Calculated properties

- the reaction Ru(Me-amd)2(CO)2* + O* → Ru(CH3NC(CH3)NCH2)(Me-amd)(CO)2* + OH* on Ru(0001) precovered with 7.5 O per nm², 1.59 nm² cell, Me-amd: N,N'-dimethylacetamidinate: r2SCAN+rVV10//rev-vdW-DF2 (remark: the same calculation in rev-vdW-DF2 missed its lab check on clean surfaces' barriers; the clean surface was searched harder than the layer; the clean surface's cell may differ in width) energy of the transition state less that on the clean surface, both relative to the gas 2.29 eV
- the reaction MoHCp(CO)3* → MoHCp(CO)2* + CO* on Mo(110) precovered with 1.7 (Cp) per nm², 1.75 nm² cell: r2SCAN+rVV10//rev-vdW-DF2 (remark: the same calculation in rev-vdW-DF2 missed its lab check on clean surfaces' barriers; an earlier saddle may be higher; the clean surface's value is doubtful) energy of the transition state less that on the clean surface, both relative to the gas -0.19 eV
- Ir(CH2CHCH2)(CO)3_ads → Ir(CO)3_ads + CH2CHCH2_ads on the Ir(111) slab (areal density of preadsorbed CH2CHCH2 = 3.1 nm⁻²), A = 1.61 nm²: rev-vdW-DF2 (remark: this method missed its lab check on clean surfaces' barriers; the barrier may be far too high, as the path may not begin at the reactant's lowest pose; the clean surface was searched harder than the layer) energy of the transition state less that on the clean surface, both relative to the gas 1.05 eV
- the reaction BH3* → BH2* + H* on Rh(111) precovered with 2.5 Me-amd per nm², 1.57 nm² cell, Me-amd: N,N'-dimethylacetamidinate: optB88-vdW//rev-vdW-DF2 (remark: the same calculation in rev-vdW-DF2 missed its lab check on clean surfaces' barriers; the clean surface's cell may differ in width) energy of the transition state less that on the clean surface, both relative to the gas 0.02 eV
- reaction Ti(N(CH3)2)3(Cp)* → Ti(cyclo[CCHCHCHCH])(N(CH3)2)3* + H* on Si-terminated C54-TiSi2(111) precovered with 4.4 I per nm², A = 1.82 nm²: rev-vdW-DF2 (remark: this method missed its lab check on clean surfaces' barriers; the layer rearranges into a higher form than its reference, and a lower one may exist; the clean surface was searched harder than the layer; it binds differently on the clean surface) energy of the transition state less that on the clean surface, both relative to the gas 0.67 eV